| formula | system | functional | shortest C-Ru distance (adsorbate C, surface Ru) [Å] | shortest H-Ru distance (adsorbate H, surface Ru) [Å] | shortest O-Ru distance (adsorbate O, surface Ru) [Å] | r(C–H) within the adsorbate [Å] | r(C–O) within the adsorbate [Å] |
|---|---|---|---|---|---|---|---|
| HCO adsorbate on Ru(10$\bar{1}$5) predosed with 1.2 dmbd per square nanometre | 1.69 nm² cell, dmbd: 2,3-dimethylbutadiene | rev-vdW-DF2 | 2.08 | 1.88 | 2.16 | 1.21 | 1.37 |